## trigonal MgCl2(0001)/monoclinic ZrS3(001) stack
r2SCAN+rVV10 with HSE06 band edges results
band offset VBM(film) − VBM(substrate): -2.32 eV
band offset CBM(film) − CBM(substrate): 2.72 eV